First-principles data

amorphous InGaZnO4, O atom (bonded to 1 In, 1 Ga and 1 Zn; 2.63 Å from the defect) at an O vacancy holding one H (charge -1; as H on metal; the missing O was bonded to 2 Ga and 1 Zn; nearest metals In at 2.0 Å, In at 2.1 Å, In at 2.4 Å, Ga at 2.8 Å and Ga at 3.5 Å) by HSE06 on r²SCAN geometries (remark: such values missed their lab check; a learned potential made the glass; it may ionize in a larger cell; metals trap two of the electrons, and in HSE06 such forms are almost never as stable as charge +1) -> quadrupole coupling C_Q of ¹⁷O 5.98 MHz
S_Ni substitutional defect at the (111) twin boundary of MnP-type NiSi, solute concentration per unit boundary area: 2.63 nm⁻² by r²SCAN -> shortest S-Ni distance 2.23 Å, shortest S-Si distance 2.26 Å, Bader charge of the S solute -1.19 e, expansion normal to the boundary, relative to the clean one 0.29 Å
a-Si3N4 slab terminated by NH2 (4.3 nm⁻²) and NH (4.3 nm⁻²), reaction [C2F3O2]* + HfCp(NMe2)3 → NMe2* + [C2F3O2]Hf(C5H5)(NMe2)2 (HfCp(NMe2)3 = (cyclopentadienyl)tris(dimethylamido)hafnium) at a full inhibitor layer of CF3COOH (bound by CF3COOH + NH2* → C2O2F3* + NH3; 3.4 per nm²), less one molecule per cell,, slab cell with a surface area of 1.16 nm² by optB88-vdW//r²SCAN+rVV10 (remark: not checked against measurements; a higher saddle may lie on the way; an unconfirmed saddle; its edge-sharing tetrahedra may be unusually reactive; one patch of a glass that a learned potential made; the slab has a lower form) -> transition-state energy (relative to the separated reactants) 1.99 eV, activation barrier (from the adsorbed state) 3.30 eV
non-crystalline In-Zn oxide of metal composition In:Zn = 1:3, O atom (neighbours Zn at 1.89 Å (which has 4 O), Zn at 1.98 Å (5 O), In at 2.13 Å (6 O), In at 2.22 Å (4 O); 3.19 Å from the defect) at an O vacancy (charge 0; the missing O was bonded to 2 In and 2 Zn; nearest metals Zn at 1.5 Å, In at 1.9 Å, In at 2.4 Å, Zn at 2.6 Å and Zn at 3.0 Å) by r²SCAN (remark: such values missed their lab check; a learned potential made the glass; it may ionize in a larger cell; includes a lasting rearrangement of the glass; the sign means little, as η is near 1) -> quadrupole coupling C_Q of ¹⁷O 2.48 MHz, field-gradient asymmetry η 0.82